Compound, Space group, System, Functional, Result, measured
rock salt zirconium mononitride, "Fm-3m, no. 225", "neutral boron in an interstitial position, 32-site supercell, μ_N at the N-rich limit", PET-OMat-S (machine-learned potential), E_f 3.94 eV, -
2H-molybdenum(IV) telluride, "P63/mmc, no. 194", "sheet, 2-layer-thick film", vdW-DF-cx, valence band maximum below the vacuum level 4.93 eV, "MoTe2 (P63/mmc): ionisation energy = 4.9 eV ((0001) face, photoemission)"
tantalum(V) oxide, "Pmmn, no. 59", "(010) surface, 19.7 Å thick film", DFT-LDA, valence band maximum below the vacuum level 5.96 eV, -
alpha-stannous oxide, -, "sheet, 4-layer-thick film", PBE+D3(BJ), CBM depth below vacuum 3.96 eV, "SnO (P4/nmm): electron affinity = 3.8 eV (printed film about 4 nm thick, UPS)"
Mg2Ag, -, "(001) film, about 10 Å thick, with Cd for the outermost Mg", r2SCAN meta-GGA, E_vac − EF 3.81 eV, -
rock salt niobium(IV) carbide, -, "neutral niobium-site vacancy, cell size N_atoms = 54", DFT (PBEsol), density of states N(E) averaged over approximately EF ± 0.4 eV 0.333 states/eV per atom, -
tetragonal sodium tetrahydroborate, "P42/nmc, no. 137", "(001) surface, 11.6 Å thick film", HSE06 hybrid DFT, CBM depth below vacuum 0.78 eV, -
Pb6C4SnGe, C2, -, DFT (PBE), volume per atom 24.1 A^3/atom, -
TaVRu2, "P4/mmm, no. 123", "(110) surface, 6.2 Å thick film", DFT (PBEsol), surface energy per unit area 2.91 J/m^2, -
NbMo, "Cmmm, no. 65", -, DFT (PBE), density of states N(E) averaged over approximately EF ± 0.2 eV 0.682 states/eV per atom, -
WMoSe2Te2, "P3m1, no. 156", "neutral tellurium-site vacancy (next to 3 Mo), supercell size: 24 atoms, reference: pure elements", rev-vdW-DF2, E_f 2.47 eV, -
SiGe, "Ama2, no. 40", -, DFT-LDA, theoretical band gap Eg 0.30 eV, "Si0.5Ge0.5 (alloy, amorphous): optical gap = 1.43 eV (film, hydrogenated a-Si,Ge:H, about 50 at.% Ge, magnetron sputtered, Tauc plot)"
Zr3O, "P6322, no. 182", -, r2SCAN meta-GGA, formation energy per atom -1.55 eV/atom, -
IrGe, "Pnma, no. 62", "(001) surface, 9.4 Å thick film", r2SCAN meta-GGA, ⟨dNN⟩ 2.458 Å; separation of the film's two opposite outermost atomic planes 8.021 Å; minimum interatomic distance 2.430 Å, -
GeTiO3, "R-3, no. 148", "sheet, 2-layer-thick film", rev-vdW-DF2, CBM depth below vacuum 4.12 eV, -
CoPtGe2, "Pmn21, no. 31", "(100) surface, 7.2 Å thick film", r²SCAN+rVV10, density of states N(E) averaged over approximately EF ± 0.2 eV 0.673 states/eV per atom, -